Computed values

With r2SCAN meta-GGA, we obtain for Lu at the Ti position in TiCr2 (Fd-3m) (1 out of 8) a substitution energy of 1.64 eV.

Calculations on Ca at the Mg position in Mg2Ga (P63/mmc) (1 out of 36) with r2SCAN+D3(BJ)-ATM yield a substitution energy of -1.06 eV.